Relaxed structures from a DFT study of Ge on As's site at the Ga core of the 90° Shockley partial in GaAs (F-43m)

They can include metastable forms and reference structures, such as a clean host or a free molecule. Learned potentials proposed many of the starting structures, and made any amorphous part.

The defect in the dipole's cell (As287Ga288Ge, charge -1), relaxed in r2SCAN:
576
Lattice="19.6274 -19.6999 0.0151 21.968 19.6999 -0.0305 0 0 16.0337" pbc="T T T"
As 20.452 -16.823 0.05
Ga 22.731 -15.981 0.043
As 15.682 -13.543 0.03
As 22.626 -13.527 0.024
Ga 17.999 -12.717 0.027
Ga 24.899 -12.656 0.01
As 10.982 -10.264 0.032
As 17.969 -10.256 0.014
Ga 13.317 -9.437 0.009
Ga 20.285 -9.434 0.008
Ga 8.656 -6.066 0.029
As 36.241 -3.784 -0.008
As 8.657 -3.579 0.037
Ga 3.848 -2.871 0.047
As 38.26 -0.437 0.005
As 35.455 2.815 0.024
As 7.602 3.01 0.014
Ga 30.601 3.6 0.042
Ga 37.763 3.697 0.018
As 30.602 6.092 0.015
As 23.578 6.167 -0.013
Ga 32.94 6.944 0.007
Ga 18.968 6.967 -0.016
Ga 25.917 6.98 -0.007
As 19.009 9.422 -0.006
As 25.962 9.448 -0.001
Ga 14.437 10.221 0.004
Ga 21.314 10.252 -0.005
Ga 28.294 10.278 0.01
As 14.413 12.654 0.037
As 21.292 12.708 0.003
As 28.296 12.757 0.004
Ga 16.698 13.479 -0.012
Ga 23.598 13.536 0.003
As 23.508 15.993 0.011
Ga 18.867 16.799 0.002
As 3.526 -0.414 0.14
Ga 1.184 0.424 0.093
Ga 31.891 -3.009 0.152
Ga 7.871 0.6 0.153
As 32.453 -0.622 0.627
As 34.703 -0.608 1.788
Ga 10.888 0.653 1.76
As 12.271 -3.652 1.918
As 28.755 -0.465 1.884
As 14.961 -0.39 1.908
Ga 24.305 0.427 1.912
As 16.99 -16.826 2.046
Ga 19.288 -15.99 2.047
As 19.17 -13.537 2.03
As 26.037 -13.459 2.012
Ga 14.469 -12.764 2.033
Ga 21.47 -12.711 2.026
As 14.467 -10.281 2.022
As 21.437 -10.257 2.01
As 28.304 -10.229 1.984
Ga 30.619 -9.491 1.987
Ga 9.818 -9.406 2.037
Ga 16.797 -9.447 2.02
Ga 23.735 -9.421 2.006
As 30.609 -7.071 1.986
As 16.84 -6.977 2.014
As 23.766 -6.972 1.993
As 9.837 -6.912 2.033
Ga 19.173 -6.157 2.002
Ga 26.072 -6.159 1.984
Ga 12.194 -6.115 1.979
As 5.078 -3.658 2.049
As 19.295 -3.697 1.997
As 26.162 -3.707 1.969
Ga 35.113 -3.022 2.01
Ga 21.63 -2.859 1.979
Ga 28.471 -2.921 1.972
Ga 14.656 -2.842 1.973
As 21.942 -0.41 1.963
Ga 17.326 0.408 1.95
Ga 39.288 0.419 2.028
As 4.244 2.884 2.036
As 17.659 2.855 1.974
As 24.623 2.872 1.967
As 10.872 3.055 1.984
Ga 34.154 3.552 2.016
Ga 19.982 3.694 1.976
Ga 27.009 3.657 1.975
Ga 6.469 3.815 2.03
Ga 13.196 3.769 1.971
As 27.085 6.131 1.988
As 34.099 6.059 2.006
As 13.248 6.201 1.983
As 20.106 6.151 1.989
Ga 29.436 6.934 2.024
Ga 8.695 7.048 1.956
Ga 15.555 6.971 1.989
Ga 22.425 6.984 1.991
As 15.574 9.409 2.004
As 22.473 9.443 2
As 29.463 9.425 2.012
Ga 17.865 10.242 2
Ga 24.794 10.27 2.002
As 17.831 12.691 2.009
As 24.783 12.734 2.008
Ga 20.121 13.522 2.005
Ga 27.106 13.573 2.011
As 20.017 15.974 2.01
Ga 22.3 16.811 2.008
As 21.989 19.269 2.026
Ga 32.9 -6.298 2.084
Ga 7.414 -2.797 2.06
Ga 4.702 0.446 2.115
As 31.701 2.76 2.098
As 32.863 -3.878 2.178
As 7.14 -0.323 2.273
Ga 31.026 0.369 2.325
As 11.677 -0.399 3.807
Ga 11.156 -2.822 3.941
As 25.334 -0.42 3.946
Ga 27.652 0.382 3.883
As 15.673 -13.56 4.034
As 22.614 -13.541 4.032
Ga 17.992 -12.731 4.031
Ga 24.894 -12.696 4.034
As 10.982 -10.277 4.036
As 17.969 -10.27 4.019
As 24.858 -10.257 4.013
Ga 27.153 -9.458 3.995
Ga 13.31 -9.423 4.025
Ga 20.283 -9.444 4.013
As 20.323 -6.987 4
As 27.153 -7.03 3.989
As 13.337 -6.939 4.01
Ga 29.466 -6.322 3.988
Ga 22.633 -6.15 3.994
Ga 15.681 -6.123 4.014
Ga 8.676 -6.035 4.045
As 29.456 -3.913 3.962
As 15.776 -3.65 4.013
As 22.748 -3.696 3.979
Ga 3.812 -2.88 4.04
Ga 18.147 -2.855 3.996
Ga 25.062 -2.87 3.968
As 18.414 -0.403 3.995
As 38.086 -0.436 3.968
Ga 1.139 0.415 4.038
Ga 14.004 0.419 3.993
Ga 20.794 0.421 3.971
Ga 35.685 0.39 3.983
As 28.143 2.816 4.001
As 35.412 2.842 4.015
As 14.263 2.876 3.967
As 21.121 2.869 3.975
As 7.549 3.026 4.045
Ga 16.567 3.691 3.986
Ga 23.468 3.696 3.973
Ga 37.747 3.679 4.008
Ga 9.799 3.896 4.026
As 16.668 6.143 3.996
As 23.584 6.158 3.988
As 9.825 6.301 3.973
Ga 32.939 6.927 4.018
Ga 12.136 7.023 3.991
Ga 18.971 6.971 3.995
Ga 25.923 6.975 3.992
As 12.132 9.446 3.991
As 19.006 9.424 4.004
As 25.969 9.447 4.001
Ga 14.443 10.202 4.018
Ga 21.309 10.254 4.004
Ga 28.302 10.284 4.013
As 21.278 12.709 4.01
As 28.311 12.77 4.013
Ga 16.685 13.504 4.02
Ga 23.583 13.532 4.008
As 23.48 15.987 4.011
Ga 18.846 16.813 4.007
As 20.441 -16.83 4.051
Ga 22.723 -15.991 4.058
As 36.22 -3.749 4.054
As 8.693 -3.524 4.061
As 3.478 -0.421 4.053
Ga 30.568 3.607 4.095
As 30.59 6.094 4.054
As 14.423 12.624 4.053
Ga 31.678 -3.044 4.169
Ga 8.079 0.654 4.401
As 31.144 -0.641 4.588
Ga 10.281 0.633 5.486
As 28.866 -0.634 5.736
Ga 28.413 -3.032 5.95
As 10.931 2.962 5.947
As 19.155 -13.553 6.039
As 26.031 -13.487 6.048
Ga 14.505 -12.73 6.042
Ga 21.456 -12.726 6.037
As 14.488 -10.261 6.023
As 21.424 -10.27 6.021
As 28.296 -10.23 6.006
Ga 30.609 -9.476 6.012
Ga 9.82 -9.417 6.043
Ga 16.813 -9.438 6.02
Ga 23.72 -9.434 6.014
As 30.598 -7.055 6.015
As 16.855 -6.975 6.003
As 23.745 -6.988 6.001
As 9.831 -6.922 6.046
Ga 19.184 -6.155 6.001
Ga 26.049 -6.191 5.994
Ga 12.177 -6.081 6.022
As 5.01 -3.71 6.04
As 19.309 -3.697 5.984
As 26.109 -3.748 5.98
As 12.228 -3.589 6.023
Ga 21.641 -2.86 5.984
Ga 35.045 -2.901 6.046
Ga 7.31 -2.825 6.049
Ga 14.635 -2.794 6.037
As 34.724 -0.45 6.028
As 21.937 -0.411 5.965
Ga 17.291 0.418 6.032
Ga 24.272 0.432 5.962
Ga 39.231 0.402 6.004
As 17.679 2.863 5.991
As 24.604 2.877 5.984
Ga 13.223 3.743 5.984
Ga 20 3.69 5.984
Ga 26.974 3.683 5.982
As 20.114 6.149 5.995
As 27.073 6.148 6.003
As 34.15 6.134 6.024
As 13.254 6.184 5.985
Ga 8.685 7.046 5.993
Ga 15.555 6.977 6.006
Ga 22.431 6.974 5.994
Ga 29.423 6.955 6.041
As 15.575 9.415 6.025
As 22.469 9.432 6.004
As 29.457 9.436 6.025
Ga 17.866 10.249 6.009
Ga 24.786 10.249 6.006
As 17.83 12.696 6.022
As 24.758 12.709 6.01
Ga 20.116 13.539 6.012
Ga 27.073 13.533 6.011
As 20.011 15.993 6.016
Ga 22.296 16.823 6.014
As 21.985 19.282 6.012
As 16.954 -16.839 6.05
Ga 19.261 -16.01 6.051
Ga 32.895 -6.277 6.061
As 32.842 -3.861 6.118
As 14.893 -0.336 6.139
Ga 4.473 0.415 6.102
As 31.885 2.835 6.098
As 4.221 2.877 6.052
Ga 34.228 3.665 6.056
Ga 6.469 3.776 6.07
As 6.746 -0.413 6.151
Ga 32.39 0.425 6.351
As 10.171 -0.405 7.72
Ga 10.823 -2.798 7.935
As 25.473 -0.418 7.909
Ga 27.884 0.398 7.859
As 15.678 -13.56 8.048
As 22.611 -13.542 8.043
Ga 17.992 -12.728 8.045
Ga 24.884 -12.675 8.037
As 17.969 -10.266 8.027
As 24.858 -10.238 8.021
Ga 13.315 -9.439 8.027
Ga 20.283 -9.439 8.024
Ga 27.154 -9.428 8.005
As 13.359 -6.962 8
As 20.322 -6.979 8.01
As 27.164 -7 8.004
Ga 15.704 -6.153 8.008
Ga 29.468 -6.238 8.013
Ga 22.635 -6.144 8.006
As 29.484 -3.814 7.989
As 15.831 -3.694 7.988
As 22.755 -3.686 7.992
As 36.199 -3.733 8.046
Ga 18.187 -2.872 7.993
Ga 25.076 -2.858 7.987
As 18.517 -0.426 7.97
As 38.184 -0.431 8.038
Ga 20.84 0.423 7.968
As 28.179 2.843 7.962
As 35.431 2.8 8.045
As 7.626 2.884 8.03
As 21.13 2.872 7.991
As 14.356 3.007 8
Ga 23.467 3.703 7.992
Ga 37.736 3.677 8.038
Ga 9.86 3.801 7.964
Ga 16.638 3.762 7.998
As 30.599 6.091 8.04
As 9.832 6.231 7.974
As 16.708 6.195 8.008
As 23.578 6.159 8.003
Ga 32.943 6.93 8.036
Ga 12.133 7.003 7.988
Ga 19.002 7.004 8.002
Ga 25.914 6.966 8.011
As 12.134 9.428 7.992
As 19.023 9.449 8.011
As 25.949 9.429 8.016
Ga 14.431 10.234 8.027
Ga 28.277 10.247 8.031
Ga 21.323 10.269 8.008
As 21.286 12.721 8.013
As 28.253 12.714 8.024
Ga 16.672 13.525 8.019
Ga 23.59 13.54 8.015
As 23.487 15.994 8.017
Ga 18.837 16.815 8.022
As 20.424 -16.835 8.06
Ga 22.704 -15.998 8.061
As 10.983 -10.273 8.051
Ga 8.6 -6.131 8.05
As 8.513 -3.671 8.06
Ga 31.75 -2.996 8.119
Ga 3.82 -2.872 8.058
As 3.471 -0.42 8.143
Ga 35.814 0.324 8.106
Ga 1.129 0.409 8.077
Ga 7.891 0.4 8.137
Ga 30.594 3.6 8.076
As 14.399 12.666 8.063
Ga 13.862 0.626 8.237
As 32.227 -0.683 8.445
Ga 11.645 0.625 9.333
As 12.252 -3.582 9.878
As 28.735 -0.477 9.946
Ga 24.319 0.424 9.929
As 10.967 2.947 9.932
As 19.167 -13.543 10.049
As 26.042 -13.498 10.019
Ga 21.465 -12.716 10.043
As 14.472 -10.291 10.031
As 21.432 -10.261 10.029
As 28.302 -10.229 9.999
Ga 16.801 -9.453 10.031
Ga 30.617 -9.479 10.005
Ga 23.728 -9.421 10.024
As 30.613 -7.061 10.003
As 16.848 -6.985 10.018
As 23.756 -6.972 10.013
As 9.836 -6.91 10.045
Ga 19.179 -6.159 10.015
Ga 26.06 -6.161 10.007
Ga 12.185 -6.069 9.968
As 19.31 -3.699 10.004
As 26.147 -3.711 9.999
Ga 21.642 -2.855 9.996
Ga 28.455 -2.93 9.993
Ga 14.689 -2.821 9.971
As 15.211 -0.408 9.997
As 21.959 -0.407 9.971
Ga 17.494 0.413 10.002
Ga 39.313 0.407 10.038
As 4.236 2.872 10.044
As 17.709 2.871 9.999
As 24.627 2.872 9.988
Ga 20.013 3.704 10.001
Ga 27.011 3.656 9.997
Ga 6.483 3.76 10
Ga 13.21 3.834 9.978
As 34.104 6.041 10.034
As 27.087 6.131 10.009
As 20.124 6.16 10.005
As 13.27 6.25 10.006
Ga 8.69 7.047 9.964
Ga 15.574 7.004 10.012
Ga 22.436 6.989 10.008
As 15.583 9.436 10.025
As 22.475 9.447 10.014
As 29.465 9.42 10.035
Ga 17.872 10.264 10.015
Ga 24.792 10.269 10.019
As 17.834 12.708 10.018
As 24.77 12.73 10.023
Ga 20.123 13.535 10.019
Ga 27.089 13.563 10.032
As 20.02 15.982 10.017
Ga 22.302 16.814 10.023
As 22.014 19.272 10.048
As 16.979 -16.837 10.065
Ga 19.273 -15.999 10.064
Ga 14.468 -12.774 10.051
Ga 9.821 -9.406 10.057
Ga 32.891 -6.223 10.096
As 32.862 -3.801 10.144
As 5.043 -3.674 10.066
Ga 7.36 -2.798 10.111
Ga 35.103 -2.834 10.06
As 34.655 -0.448 10.095
Ga 4.669 0.427 10.13
As 31.72 2.728 10.107
Ga 34.178 3.523 10.062
Ga 29.441 6.928 10.052
As 7.05 -0.342 10.288
Ga 31.049 0.324 10.277
As 11.767 -0.354 11.635
Ga 11.218 -2.753 11.942
Ga 27.633 0.39 11.914
Ga 35.965 0.377 11.93
Ga 9.837 3.851 11.935
As 22.618 -13.542 12.047
Ga 18.001 -12.72 12.049
Ga 24.899 -12.699 12.027
As 17.974 -10.262 12.036
As 24.862 -10.256 12.022
Ga 27.156 -9.452 12.007
Ga 13.311 -9.423 12.022
Ga 20.286 -9.437 12.031
As 20.323 -6.981 12.02
As 27.158 -7.024 12.008
As 13.342 -6.941 11.988
Ga 29.47 -6.308 12.002
Ga 15.692 -6.141 12.017
Ga 22.633 -6.145 12.016
As 29.473 -3.9 11.981
As 15.804 -3.678 12
As 22.748 -3.691 12.006
As 36.249 -3.741 12.032
Ga 18.171 -2.864 12.005
Ga 25.064 -2.868 12
As 18.524 -0.419 12.037
As 25.322 -0.418 11.982
Ga 14.07 0.387 11.979
Ga 20.863 0.423 12.005
As 28.147 2.817 12.022
As 14.276 2.868 11.959
As 21.137 2.875 12.005
As 7.577 2.998 12.025
Ga 16.569 3.69 11.993
Ga 23.477 3.704 11.997
Ga 37.758 3.694 12.034
As 16.678 6.145 12.01
As 23.59 6.166 12.008
As 9.839 6.272 11.954
Ga 32.943 6.925 12.033
Ga 12.135 7.044 12.002
Ga 18.979 6.973 12.007
Ga 25.927 6.984 12.009
As 19.013 9.425 12.013
As 12.133 9.465 12.01
As 25.973 9.456 12.018
Ga 14.442 10.231 12.031
Ga 21.314 10.258 12.019
Ga 28.307 10.295 12.03
As 21.285 12.712 12.023
As 28.32 12.783 12.028
Ga 16.697 13.52 12.029
Ga 23.589 13.536 12.027
As 23.488 15.991 12.031
Ga 18.884 16.814 12.034
As 20.444 -16.83 12.069
Ga 22.726 -15.994 12.062
As 15.69 -13.548 12.053
As 10.983 -10.277 12.054
Ga 8.689 -6.011 12.057
As 8.729 -3.498 12.066
Ga 3.821 -2.877 12.069
As 3.516 -0.416 12.108
As 38.293 -0.433 12.073
Ga 1.176 0.418 12.073
As 35.46 2.824 12.06
Ga 30.59 3.569 12.105
As 30.6 6.07 12.077
As 14.426 12.657 12.056
Ga 31.702 -3.029 12.162
Ga 8.148 0.622 12.347
As 31.222 -0.628 12.642
Ga 10.395 0.632 13.386
As 28.903 -0.602 13.745
As 10.917 2.99 13.913
As 26.042 -13.466 14.046
As 14.487 -10.25 14.033
As 21.433 -10.26 14.038
As 28.31 -10.229 14.012
Ga 30.617 -9.458 14.031
Ga 16.814 -9.434 14.037
Ga 23.73 -9.426 14.025
As 16.852 -6.974 14.022
As 23.757 -6.979 14.019
As 30.614 -7.033 14.03
Ga 19.181 -6.156 14.023
Ga 26.063 -6.179 14.012
Ga 12.202 -6.106 14.007
As 19.306 -3.7 14.011
As 26.14 -3.736 14.005
As 12.279 -3.64 13.995
Ga 28.447 -2.995 13.964
Ga 14.664 -2.855 14.019
Ga 21.638 -2.861 14.01
Ga 35.111 -2.916 14.027
As 34.893 -0.455 13.953
As 21.945 -0.412 14.017
Ga 17.359 0.412 14.032
Ga 24.266 0.44 13.996
As 17.666 2.859 14.007
As 24.608 2.884 14.008
Ga 19.991 3.693 14.007
Ga 26.978 3.694 13.996
Ga 6.479 3.803 14.019
Ga 13.204 3.75 13.951
As 34.157 6.142 14.042
As 13.255 6.188 13.988
As 20.111 6.151 14.013
As 27.075 6.158 14.02
Ga 8.705 7.04 13.976
Ga 15.553 6.978 14.011
Ga 22.43 6.98 14.012
As 15.577 9.416 14.031
As 22.473 9.439 14.021
As 29.462 9.441 14.038
Ga 17.872 10.238 14.019
Ga 24.793 10.262 14.024
As 17.847 12.68 14.021
As 24.775 12.724 14.029
Ga 20.132 13.527 14.033
Ga 27.095 13.557 14.031
As 20.039 15.977 14.037
Ga 22.321 16.819 14.044
As 16.985 -16.829 14.077
Ga 19.283 -15.995 14.074
As 19.169 -13.539 14.058
Ga 14.51 -12.718 14.051
Ga 21.468 -12.715 14.051
Ga 9.821 -9.405 14.056
As 9.846 -6.91 14.054
Ga 32.914 -6.258 14.076
As 32.887 -3.831 14.123
As 5.056 -3.682 14.063
Ga 7.384 -2.824 14.082
As 14.994 -0.406 14.07
Ga 4.56 0.433 14.149
Ga 39.384 0.426 14.054
As 31.928 2.802 14.128
As 4.241 2.886 14.062
Ga 34.262 3.676 14.056
Ga 29.427 6.957 14.05
As 22.084 19.283 14.072
As 6.896 -0.388 14.203
Ga 32.627 0.414 14.353
Ge 11.132 -0.326 15.608
As 25.468 -0.414 15.93
Ga 27.87 0.409 15.85
Ga 9.87 3.835 15.941
As 24.878 -10.216 16.032
Ga 27.182 -9.411 16.016
As 13.358 -6.967 16.017
As 20.321 -6.976 16.032
As 27.205 -6.97 16.017
Ga 15.701 -6.156 16.031
Ga 29.514 -6.184 16.027
Ga 22.637 -6.146 16.024
As 15.82 -3.698 16.019
As 22.756 -3.688 16.014
As 29.571 -3.732 16.009
Ga 18.173 -2.879 16.017
Ga 25.077 -2.855 15.999
Ga 11.052 -2.747 15.972
As 18.487 -0.43 16.017
Ga 20.816 0.424 16.007
Ga 35.946 0.371 15.957
Ga 13.67 0.467 15.968
As 28.182 2.85 15.974
As 14.219 2.886 15.986
As 21.12 2.872 16.011
Ga 16.544 3.68 16.007
Ga 23.462 3.71 16.009
As 16.662 6.135 16.015
As 9.836 6.255 15.983
Ga 12.143 7.001 15.996
As 12.139 9.426 16.007
